First-principles data

Within PBE, the (010) surface of mohite (dicopper tin trisulfide) (11.4 Å thick film) is found to have an electron affinity (EA) of 4.62 eV. An ultrathin sheet of orthorhombic WMoS4 (Pmma) (2-layer) was studied in LDA, where its electron affinity (EA) equals 4.23 eV.